r2SCAN+D3(BJ)-ATM predicts that ordered Ba0.5Sr0.5ZrO3 (I-42m, tetragonal) has a cell volume per atom of 14 A^3/atom. WC predicts that SrAl2B2O7 (R32, rhombohedral) (remark: doubtful: it includes the strain energy of another functional's geometry) has a heat of formation of -2.9 eV atom⁻¹. DFT-PBEsol predicts that La2SbO2 (I4/mmm) has a heat of formation of -2.7 eV atom⁻¹. N12 predicts that Cu2ScGaSe4 (I-42m, tetragonal) has a heat of formation of -0.7 eV atom⁻¹. DFT (LDA) predicts that SrCaNBr (R-3m) has a shear modulus (VRH average) of 38.37 GPa, an E_VRH of 95.71 GPa, a second-order elastic constant C11 of 121.4 GPa, a second-order elastic constant C12 of 38.50 GPa and a second-order elastic constant C13 of 34.00 GPa. DFT-r2SCAN predicts that RuPtCuAl (F-43m, cubic) has a resistivity ρ at 300 K of 13 μΩ cm. DFT-PBEsol predicts that SrTlClBr2 (P21/m, monoclinic) has a cell volume per atom of 34 A^3/atom. DFT-PBEsol predicts that Al5N2Sb3 (Imm2, orthorhombic) (remark: without LO-TO splitting) has an ω_max(Γ) of 654 cm-1. DFT-r2SCAN gives CaCdOTe (P63mc) a hole eff. mass (directional harmonic avg.) of 0.325 m_0. DFT-r2SCAN gives Li4HF3 (Pm-3m) a heat of formation of -2.5 eV atom⁻¹. DFT-PBEsol predicts that PtTe2 (Pa-3) has an aggregate compressional wave velocity V_P of 3.746 km s⁻¹, an isotropic aggregate V_S of 1.687 km s⁻¹ and a Debye temperature (elastic) of 196.7 K. DFT-PBEsol gives Cs2CaI4 (I4/mmm, tetragonal) a computed band gap E_g of 3.6 eV. DFT-r2SCAN gives ordered CuSn0.5Si0.5As2 (I-42m, tetragonal) a heat of formation of -0.1 eV atom⁻¹. DFT-PBEsol gives Pd2Si (P4/nmm, tetragonal) an isotropic aggregate V_S of 2.529 km s⁻¹ and a Debye temperature (elastic) of 349.0 K. As measured, Pd2Si (P-62m) has a Debye temperature of 337 K (calorimetric, low-temperature specific heat). r2SCAN+SOC predicts that Ca2BiSb2 (Immm, orthorhombic) has a heat of formation of -0.8 eV atom⁻¹. rVV10 gives BaSrTeBr2 (P2/m, monoclinic) a B_0 of 20 GPa.